Relaxed structures from a DFT study of the reaction O-H* + AsCl3 → O-AsCl2* + HCl (first ligand exchange) on α-cristobalite SiO2(101) with 4.9 single silanols per nm²

They can include metastable forms, forms that only their symmetry keeps from distorting, and reference structures, such as a clean host or a free molecule. Many lattices were held, and may come from another functional. Learned potentials proposed many of the starting structures, and made any amorphous part.

A slab (1 As, 2 Cl, 15 H, 64 O and 32 Si atoms), relaxed in r2SCAN+rVV10 with the first 40 atoms held:
114
Lattice="12.8567 0 0 -2.0524 12.6918 0 0 0 25" pbc="T T F"
H 7.08 2.814 6
H 3.353 5.987 6
H -0.375 9.16 6
H 8.755 12.333 6
H 1.73 0.184 6.474
H 10.859 3.357 6.474
H 7.132 6.53 6.474
H 3.405 9.703 6.474
O 5.86 1.102 7.332
O 2.133 4.275 7.332
O 11.262 7.448 7.332
O 7.535 10.621 7.332
Si 6.589 2.542 7.355
Si 2.862 5.715 7.355
Si -0.866 8.888 7.355
Si 8.264 12.061 7.355
Si 2.254 0.295 7.843
O 9.267 0.518 7.774
Si 11.383 3.467 7.843
O 5.539 3.691 7.774
Si 7.656 6.64 7.843
O 1.812 6.864 7.774
Si 3.929 9.813 7.843
O 10.941 10.037 7.774
O 0 2.816 7.898
O 9.129 5.989 7.898
O 5.402 9.162 7.898
O 1.675 12.335 7.898
Si 5.232 0.017 8.345
O 2.383 1.84 8.29
Si 1.505 3.19 8.345
O 11.512 5.013 8.29
Si 10.634 6.363 8.345
O 7.785 8.186 8.29
Si 6.907 9.536 8.345
O 4.058 11.358 8.29
O 7.806 2.577 8.414
O 4.078 5.75 8.414
O 0.351 8.923 8.414
O 9.481 12.096 8.414
Si 9.109 1.721 8.85
O 10.409 2.677 8.864
Si 5.379 4.891 8.854
O 6.68 5.849 8.865
Si 1.649 8.064 8.85
O 2.953 9.02 8.869
Si 10.778 11.238 8.851
O -0.771 12.189 8.868
O 5.25 0.647 9.833
O 1.539 3.84 9.818
O 10.675 7.016 9.817
O 6.904 10.16 9.836
O 1.43 7.484 10.343
O 10.553 10.664 10.344
O 8.94 1.15 10.352
O 5.196 4.306 10.35
O 0.14 2.123 11.222
O 9.207 5.345 11.2
Si 4.616 0.397 11.293
Si 0.884 3.562 11.26
Si 10.001 6.756 11.253
O 5.49 8.512 11.319
Si 6.281 9.924 11.306
O 1.789 11.66 11.262
O -0.164 4.742 11.601
O 8.985 7.959 11.596
O 3.584 1.584 11.657
O 5.274 11.137 11.668
Si 9.445 1.385 11.874
Si 5.689 4.513 11.882
Si 1.933 7.64 11.872
Si 11.071 10.841 11.867
O -0.31 10.199 12.014
O 10.908 0.756 12.124
O 7.166 3.905 12.114
O 3.405 7.018 12.053
O 9.571 2.952 12.243
O 5.798 6.076 12.263
O 2.054 9.203 12.293
Si 1.22 10.582 12.323
O -1.638 12.398 12.272
O 5.787 0.422 12.406
Si 12.463 1.101 12.372
O 2.052 3.607 12.377
Si 8.707 4.311 12.351
O 11.16 6.752 12.382
Si 4.928 7.432 12.397
O 7.469 9.952 12.4
Si -0.39 5.87 12.745
O 8.382 0.635 12.832
Si 3.362 2.744 12.773
O 4.654 3.714 12.838
O 0.893 6.854 12.831
Si 8.773 9.066 12.763
O 10.054 10.054 12.844
Si 5.086 12.297 12.777
O -0.161 1.802 13.825
O 8.925 5.015 13.807
O 1.409 11.266 13.798
O 4.983 8.036 13.898
H 0.743 1.755 14.173
O 2.965 2.109 14.214
H 9.828 4.973 14.155
O -0.754 5.153 14.161
H 5.838 8.311 14.248
O 8.455 8.337 14.178
O 4.91 11.568 14.22
H -0.386 4.275 14.32
H 8.7 7.408 14.267
H 3.529 1.448 14.637
H 4.925 12.129 15.002
As 2.15 10.596 15.256
Cl 2.494 12.585 16.204
Cl 0.293 10.073 16.281

A slab (1 As, 2 Cl, 15 H, 64 O and 32 Si atoms), relaxed in r2SCAN+rVV10 with the first 40 atoms held:
114
Lattice="12.8567 0 0 -2.0524 12.6918 0 0 0 25" pbc="T T F"
H 7.08 2.814 6
H 3.353 5.987 6
H -0.375 9.16 6
H 8.755 12.333 6
H 1.73 0.184 6.474
H 10.859 3.357 6.474
H 7.132 6.53 6.474
H 3.405 9.703 6.474
O 5.86 1.102 7.332
O 2.133 4.275 7.332
O 11.262 7.448 7.332
O 7.535 10.621 7.332
Si 6.589 2.542 7.355
Si 2.862 5.715 7.355
Si -0.866 8.888 7.355
Si 8.264 12.061 7.355
Si 2.254 0.295 7.843
O 9.267 0.518 7.774
Si 11.383 3.467 7.843
O 5.539 3.691 7.774
Si 7.656 6.64 7.843
O 1.812 6.864 7.774
Si 3.929 9.813 7.843
O 10.941 10.037 7.774
O 0 2.816 7.898
O 9.129 5.989 7.898
O 5.402 9.162 7.898
O 1.675 12.335 7.898
Si 5.232 0.017 8.345
O 2.383 1.84 8.29
Si 1.505 3.19 8.345
O 11.512 5.013 8.29
Si 10.634 6.363 8.345
O 7.785 8.186 8.29
Si 6.907 9.536 8.345
O 4.058 11.358 8.29
O 7.806 2.577 8.414
O 4.078 5.75 8.414
O 0.351 8.923 8.414
O 9.481 12.096 8.414
Si 9.107 1.721 8.851
O 10.409 2.677 8.864
Si 5.378 4.89 8.851
O 6.679 5.849 8.865
Si 1.652 8.066 8.857
O 2.955 9.022 8.866
Si 10.778 11.238 8.852
O -0.773 12.19 8.867
O 5.246 0.648 9.827
O 1.531 3.839 9.821
O 10.661 7.012 9.82
O 6.912 10.173 9.83
O 5.189 4.289 10.34
O 10.554 10.667 10.346
O 8.929 1.151 10.353
O 1.467 7.51 10.365
O 0.1 2.157 11.231
O 9.173 5.361 11.215
Si 4.58 0.418 11.273
Si 0.861 3.588 11.262
Si 9.974 6.769 11.253
O 5.437 8.548 11.272
Si 6.245 9.952 11.279
O 1.737 11.696 11.279
O 3.563 1.632 11.592
O -0.172 4.786 11.589
O 8.961 7.983 11.581
O 5.251 11.18 11.619
Si 9.419 1.388 11.88
Si 5.663 4.517 11.873
Si 1.924 7.705 11.91
Si 11.054 10.862 11.874
O 10.883 0.768 12.139
O 7.137 3.915 12.135
O -0.334 10.229 12.06
O 9.536 2.956 12.243
O 5.779 6.092 12.201
O 3.395 7.096 12.165
O 2.034 9.266 12.321
O -1.664 12.424 12.264
O 5.756 0.467 12.383
Si 12.436 1.125 12.377
O 2.02 3.624 12.391
Si 8.679 4.32 12.363
O 11.128 6.773 12.388
Si 4.948 7.463 12.382
O 7.413 9.965 12.402
Si 1.192 10.643 12.391
Si 3.337 2.75 12.745
Si -0.408 5.906 12.74
Si 8.733 9.091 12.742
Si 5.038 12.326 12.745
O 8.364 0.62 12.836
O 4.611 3.745 12.831
O 0.862 6.903 12.833
O 10.007 10.083 12.837
O -0.183 1.817 13.833
O 8.908 5.017 13.819
O 1.345 11.365 13.84
O 5.223 8.071 13.868
H 0.725 1.776 14.17
O 2.982 2.021 14.157
H 9.811 4.96 14.167
O -0.767 5.179 14.153
H 6.148 8.03 14.155
O 8.377 8.351 14.15
O 4.74 11.654 14.188
H 3.375 1.156 14.324
H -0.385 4.309 14.319
H 8.765 7.481 14.307
H 1.911 10.948 14.505
As 5.355 10.664 15.498
Cl 3.355 10.003 16.174
Cl 5.673 12.277 16.94

A slab (1 As, 2 Cl, 15 H, 64 O and 32 Si atoms), relaxed in r2SCAN+rVV10 with the first 40 atoms held:
114
Lattice="12.8567 0 0 -2.0524 12.6918 0 0 0 25" pbc="T T F"
H 7.08 2.814 6
H 3.353 5.987 6
H -0.375 9.16 6
H 8.755 12.333 6
H 1.73 0.184 6.474
H 10.859 3.357 6.474
H 7.132 6.53 6.474
H 3.405 9.703 6.474
O 5.86 1.102 7.332
O 2.133 4.275 7.332
O 11.262 7.448 7.332
O 7.535 10.621 7.332
Si 6.589 2.542 7.355
Si 2.862 5.715 7.355
Si -0.866 8.888 7.355
Si 8.264 12.061 7.355
Si 2.254 0.294 7.843
O 9.266 0.518 7.774
Si 11.383 3.467 7.843
O 5.539 3.691 7.774
Si 7.656 6.64 7.843
O 1.812 6.864 7.774
Si 3.929 9.813 7.843
O 10.942 10.037 7.774
O 0 2.816 7.898
O 9.129 5.989 7.898
O 5.402 9.162 7.898
O 1.675 12.335 7.898
Si 5.232 0.017 8.345
O 2.383 1.84 8.29
Si 1.505 3.19 8.345
O 11.512 5.013 8.29
Si 10.634 6.363 8.345
O 7.785 8.186 8.29
Si 6.907 9.536 8.345
O 4.058 11.358 8.29
O 7.806 2.577 8.414
O 4.078 5.75 8.414
O 0.351 8.923 8.414
O 9.48 12.096 8.414
Si 9.108 1.72 8.852
O 10.409 2.677 8.865
Si 5.379 4.891 8.853
O 6.68 5.849 8.866
Si 1.651 8.066 8.853
O 2.954 9.022 8.868
Si 10.777 11.238 8.851
O -0.772 12.189 8.868
O 5.244 0.646 9.835
O 1.526 3.838 9.819
O 10.665 7.011 9.821
O 6.925 10.17 9.829
O 5.19 4.304 10.346
O 10.543 10.664 10.342
O 8.933 1.145 10.351
O 1.461 7.496 10.355
O 0.108 2.14 11.234
O 9.197 5.343 11.215
Si 4.589 0.41 11.29
Si 0.862 3.575 11.261
Si 9.985 6.757 11.256
O 5.455 8.528 11.26
Si 6.255 9.937 11.274
O 1.74 11.685 11.253
O 3.575 1.616 11.643
O -0.177 4.766 11.597
O 8.964 7.963 11.59
O 5.258 11.16 11.609
Si 9.419 1.368 11.881
Si 5.674 4.522 11.878
Si 1.929 7.677 11.895
Si 11.046 10.848 11.869
O -0.34 10.203 12.031
O 10.887 0.752 12.138
O 7.147 3.913 12.125
O 3.405 7.081 12.142
O 9.539 2.936 12.249
O 5.792 6.092 12.233
O 2.031 9.242 12.307
Si 1.185 10.617 12.333
O -1.66 12.406 12.266
O 5.75 0.418 12.416
Si 12.44 1.108 12.38
O 2.03 3.623 12.377
Si 8.692 4.305 12.361
O 11.141 6.767 12.389
Si 4.953 7.463 12.383
O 7.417 9.947 12.404
Si -0.402 5.89 12.744
Si 8.736 9.074 12.749
O 8.358 0.599 12.826
Si 3.344 2.764 12.77
O 4.629 3.746 12.837
O 0.878 6.878 12.83
O 10.011 10.066 12.836
Si 5.043 12.283 12.761
O -0.177 1.796 13.837
O 8.916 5.001 13.819
O 1.374 11.326 13.792
O 5.175 8.105 13.862
H 0.728 1.748 14.181
O 2.946 2.121 14.204
H 9.818 4.943 14.167
O -0.761 5.174 14.161
H 6.083 8.072 14.195
O 8.385 8.343 14.161
O 4.769 11.585 14.204
H -0.365 4.313 14.341
H 8.767 7.471 14.32
H 5.329 10.842 14.451
H 3.501 1.458 14.639
As 2.058 10.66 15.284
Cl 0.182 9.871 16.107
Cl 2.115 12.595 16.333

A slab (1 As, 2 Cl, 15 H, 64 O and 32 Si atoms), relaxed in r2SCAN+rVV10 with the first 40 atoms held:
114
Lattice="12.8567 0 0 -2.0524 12.6918 0 0 0 25" pbc="T T F"
H 7.08 2.814 6
H 3.353 5.987 6
H -0.375 9.16 6
H 8.755 12.333 6
H 1.73 0.184 6.474
H 10.859 3.357 6.474
H 7.132 6.53 6.474
H 3.405 9.703 6.474
O 5.86 1.102 7.332
O 2.133 4.275 7.332
O 11.262 7.448 7.332
O 7.535 10.621 7.332
Si 6.589 2.542 7.355
Si 2.862 5.715 7.355
Si -0.866 8.888 7.355
Si 8.264 12.061 7.355
Si 2.254 0.294 7.843
O 9.266 0.518 7.774
Si 11.383 3.467 7.843
O 5.539 3.691 7.774
Si 7.656 6.64 7.843
O 1.812 6.864 7.774
Si 3.929 9.813 7.843
O 10.942 10.037 7.774
O 0 2.816 7.898
O 9.129 5.989 7.898
O 5.402 9.162 7.898
O 1.675 12.335 7.898
Si 5.232 0.017 8.345
O 2.383 1.84 8.29
Si 1.505 3.19 8.345
O 11.512 5.013 8.29
Si 10.634 6.363 8.345
O 7.785 8.186 8.29
Si 6.907 9.536 8.345
O 4.058 11.358 8.29
O 7.806 2.577 8.414
O 4.078 5.75 8.414
O 0.351 8.923 8.414
O 9.48 12.096 8.414
Si 10.778 11.239 8.847
Si 9.109 1.72 8.851
O 10.41 2.677 8.865
Si 5.378 4.893 8.856
O 6.681 5.849 8.866
Si 1.646 8.064 8.85
O 2.953 9.017 8.869
O -0.771 12.19 8.868
O 5.244 0.624 9.843
O 1.552 3.843 9.816
O 10.66 7.012 9.821
O 6.934 10.158 9.836
O 1.408 7.488 10.34
O 10.553 10.662 10.336
O 8.947 1.143 10.352
O 5.189 4.328 10.359
O 0.158 2.113 11.202
O 9.232 5.336 11.236
Si 4.633 0.38 11.315
Si 0.896 3.554 11.255
Si 10.016 6.752 11.275
O 5.489 8.505 11.281
Si 6.315 9.897 11.3
O 1.82 11.643 11.347
O -0.158 4.723 11.604
O 9.002 7.951 11.639
O 3.614 1.578 11.673
O 5.303 11.109 11.667
Si 11.094 10.839 11.848
Si 9.47 1.37 11.871
Si 5.695 4.518 11.889
Si 1.938 7.628 11.861
O 3.416 6.998 11.977
O -0.303 10.161 11.986
O 10.937 0.744 12.107
O 7.169 3.896 12.087
O 9.576 2.933 12.245
O -1.592 12.397 12.248
O 5.799 6.075 12.308
O 2.063 9.18 12.313
O 5.829 0.41 12.405
Si 12.492 1.09 12.353
O 2.059 3.587 12.378
Si 8.707 4.292 12.366
O 11.198 6.75 12.379
Si 4.926 7.43 12.363
O 7.473 9.897 12.422
Si 1.214 10.556 12.377
Si -0.369 5.852 12.749
O 8.426 0.595 12.833
Si 3.378 2.744 12.778
O 4.664 3.719 12.847
O 0.925 6.822 12.833
Si 8.818 9.07 12.804
O 10.066 10.097 12.842
Si 5.12 12.284 12.756
O -0.133 1.787 13.809
O 8.858 4.957 13.839
O 5.065 8.032 13.865
O 1.332 11.235 13.855
H 4.908 8.974 13.993
H 0.774 1.752 14.149
O 2.996 2.109 14.225
H 9.756 5.043 14.189
O -0.72 5.137 14.167
O 4.939 11.536 14.21
H -0.409 4.232 14.291
O 8.719 8.41 14.273
H 8.209 7.599 14.369
H 0.927 10.763 14.587
H 3.653 1.55 14.658
Cl 5.996 1.384 15.595
As 4.863 12.087 15.882
Cl 8.974 0.045 16.156
